DFT results

* CoCu3Cs2F12 (space group P1, #1): r2SCAN+U mean Bader charge on cesium atoms 0.95 e, mean Bader charge on copper atoms 1.58 e, mean Bader charge on cobalt atoms 2.00 e, mean Bader charge on fluorine atoms -0.72 e
* GaIrNiHf (space group F-43m, #216): DFT-r2SCAN mean Bader charge on hafnium atoms 1.70 e, mean Bader charge on nickel atoms -0.32 e, mean Bader charge on iridium atoms -1.74 e, mean Bader charge on gallium atoms 0.35 e